Computed values

Ru-Pt compound RuPt in R-3m, no. 166, +1% equibiaxial strain in (0001), other strain components zero
functional: PET-MAD-S 1.6 (machine-learned potential)
remark: without LO-TO splitting
ω_max(Γ): 216 cm^-1